According to HSE06, rhombohedral Sn3Si2Te6 (No. 167) has a mean atomic volume of 33.8 Å^3/atom.

According to HSE06, LiMg4InS6 (C2/m) has a calculated min. direct gap of 3.02 eV, a calculated energy gap including spin-orbit interaction of 2.93 eV, a ρ of 3.18 g/cc and an energy relative to competing phases of 37 meV atom⁻¹.